First-principles data

When Zr<sub>2</sub>Ta<sub>3</sub>Cr in R-3m (under uniaxial strain of -1.2% in the [1-100] direction) is calculated with DFT-r2SCAN, the average transverse strain is 0.432 %.

We ran DFT-HSE06 on AlAu<sub>3</sub>O<sub>6</sub> in C2/m (under uniaxial strain of +0.5% in the [010] direction) and found that its average transverse strain is -0.208 %.

When ScBi<sub>3</sub>Sb<sub>2</sub>Te<sub>9</sub> in P3m1 (under uniaxial strain of -0.5% in the [11-20] direction) is calculated with HSE06+D3, the average transverse strain is 0.158 %.

When MnFe<sub>3</sub> in R-3m (under uniaxial strain of +2.4% in the [0001] direction) is calculated with DFT-PBEsol, the average transverse strain is -0.595 %.

When HgZn<sub>5</sub>S<sub>5</sub>Se in P3m1 (under uniaxial strain of -0.8% in the [0001] direction) is calculated with DFT-HSE06, the average transverse strain is 0.216 %.

We ran DFT-r2SCAN on AlB2-type TaB2 in P6/mmm (-1.5% uniaxial strain along [0001]) and found that its average transverse strain is 0.417 %.

When In<sub>3</sub>AlP<sub>4</sub> in R-3m (under uniaxial strain of +3% in the [0001] direction) is calculated with DFT-r2SCAN, the average transverse strain is -0.848 %.

We ran DFT-HSE06 on K5AgO2Se in P4/mmm (+1% uniaxial strain along [001]) and found that its average transverse strain is -0.294 %.

When HfPtS3Te in P3m1 (+1.5% uniaxial strain along [0001]) is calculated with r²SCAN+rVV10, the average transverse strain is -0.110 %.

We ran DFT-r2SCAN on rutile vanadium dioxide (under uniaxial strain of -1.2% in the [110] direction) and found that its average transverse strain is 0.185 %.

We ran DFT-r2SCAN on 51R-silicon carbide in R3m (under uniaxial strain of +2.4% in the [0001] direction) and found that its average transverse strain is -0.164 %.

We ran DFT-PBEsol on Ce2Se2BrCl in P-4m2 (+1% uniaxial strain along [001]) and found that its average transverse strain is -0.240 %.

We ran r²SCAN+D3(BJ) on V2Se in P4/nmm (+1.6% uniaxial strain along [001]) and found that its average transverse strain is -0.116 %.

When La2Ni4ZnGa3 in P-4m2 (+1.2% uniaxial strain along [110]) is calculated with DFT-r2SCAN, the average transverse strain is -0.604 %.

We ran DFT-r2SCAN on Nb3W4Mo in P4/mmm (-2% uniaxial strain along [110]) and found that its average transverse strain is 0.719 %.

We ran DFT-PBEsol on YGe<sub>2</sub>TaO<sub>8</sub> in I-4m2 (under uniaxial strain of +3% in the [001] direction) and found that its average transverse strain is -0.924 %.